DFT results

We ran PBEsol on the (110) surface of Ti2CoZn (P4/mmm) (10.6 Å film) and found that its workfunction is 4.3 eV.
We ran r2SCAN on cubic CuZn3Au12 (Im-3m, #229) and found that its formation energy is -0.1 eV/atom.
We ran EAM (force field) on tetragonal AlAgZr2 (I4/mmm, #139) and found that its wavenumber of the lowest-lying optical phonon at the Brillouin zone centre (negative if imaginary) is 110.9 cm⁻¹.
When monoclinic AgBO2 (C2/c, #15) is calculated with HSE06+BSE, the index of refraction n at a wavelength of 589 nm accounting for electron-hole attraction is 1.987.
We ran PBEsol on YBiSb4O8BrCl (I4mm) and found that its volume per atom is 16 Å3/atom.
We ran PBEsol on monoclinic Zn2HgMgTe3Se (Cm, #8) and found that its formation energy is -0.5 eV/atom.
We ran LDA on Ba2MgB2S6 (C2/m) (remark: doubtful) and found that its harmonic average of the effective mass of holes over crystal directions is 0.765 m₀.
We ran optPBE-vdW on a (001)-oriented tetragonal AuNi surface (P4/nmm, #129) (20.8 Å slab) and found that its density of electronic states g(E) within roughly 0.2 eV on either side of the Fermi level is 1.028 states/eV per atom, its spin polarization near the Fermi level is -59.62 % and its maximum site-projected spin moment is 0.504 Bohr magnetons.